At the HSE06 ΔSCF on r²SCAN geometries level, an In atom (with a share of the trapped electrons; neighbours O at 2.13, 2.15, 2.21, 2.40 and 2.43 Å; nearest metal In at 2.84 Å; 3.62 Å from the defect) at interstitial H (charge -1; as a hydroxyl; nearest metals Zn at 2.4 Å, Zn at 2.5 Å, In at 2.6 Å, Zn at 3.0 Å and Ga at 3.4 Å) in InGaZnO₄ in the amorphous phase (remark: not checked against measurements; a learned potential made the glass; metals trap two of the electrons, and in HSE06 such forms are almost never as stable as charge +1; without the cell's charged background, about 0.2 eV higher per unit of positive charge) shows an In 3d core-level binding energy shift relative to the In average in the defect-free film of -0.37 eV.